First-principles data

Q: What does r2SCAN meta-GGA give for Cu₃TaSe₃S (R3m)?
A: The volume is 22 Å³/atom.

Task: estimate the r2SCAN, harmonic result for BiF3 (P-3c1).
Answer: lowest optical phonon at Γ (negative if imaginary) by r2SCAN -80 cm⁻¹, highest phonon at Γ without the LO shift by r2SCAN 439 cm⁻¹, lowest phonon among the waves that double the cell (negative if imaginary) by r2SCAN -39 cm⁻¹, most imaginary phonon (negative, or 0 if there is none) by r2SCAN -80 cm⁻¹ and top of the phonon spectrum by r2SCAN 448 cm⁻¹

Task: estimate the r2SCAN+rVV10 result for MgPdIn3 (C2/m).
Answer: shear modulus 20 GPa and Young's modulus 54 GPa

Task: estimate the r2SCAN meta-GGA result for ordered Hf₀.₅Ti₀.₅C (R3̄m).
Answer: volume 11 Å³/atom

Q: What does r2SCAN+rVV10 give for Sm₂InTe (R3̄m) (elements: metals)?
A: The energy of the cheapest swap of two unlike atoms is 0.60 eV.

Task: estimate the r2SCAN meta-GGA result for the (0001) surface of Lu3Fe7Co2 (R-3m).
Answer: work function 3.1 eV

Q: What does r2SCAN+rVV10 give for Ag₃BiSe₄ (C2/m)?
A: The volume is 23 Å³/atom.

Q: What does r2SCAN meta-GGA give for Ti₅Nb₅Ge₆ (Amm2)?
A: The bulk modulus is 152 GPa.

Q: What does r2SCAN meta-GGA give for Mg₃Rh₃Ga (Cmmm)?
A: The bulk modulus is 106 GPa.

Q: What does r2SCAN meta-GGA give for Rb₃As (trirubidium arsenide) (P6₃/mmc)?
A: The net magnetic moment is 0.0 μB/atom.

Q: What does r2SCAN+rVV10 give for CuTa₂Te₄ (Pm)?
A: The volume is 24 Å³/atom.

Task: estimate the r2SCAN meta-GGA result for TaTeS (P2/m).
Answer: net magnetic moment 0.0 μB/atom

Q: What does the study of adsorption in HSE06 (starting from r2SCAN+rVV10's structures) give for an ordered Mg₀.₇₅Zn₀.₂₅Te(102) slab (I4̄2m) (slab: large)?
A: The adsorption energy of CO by HSE06 is -0.37 eV.

Task: estimate the r2SCAN meta-GGA result for Nb₅₄O (P4/mmm) (no spin).
Answer: theoretical band gap 0.0 eV

Q: What does r2SCAN meta-GGA give for Gd3ScO6 (Cmc21)?
A: The density is 7.23 g/cm³, the energy above competing phases is 58 meV/atom and the cohesive energy is 7.02 eV/atom.

Task: estimate the r2SCAN+rVV10 result for the (111) surface of α-Sn (Fd-3m).
Answer: surface energy 0.9 J/m2
Experiment gives Sn (phase not stated) a mean surface energy of 0.685 J/m² (at high temperature, zero creep).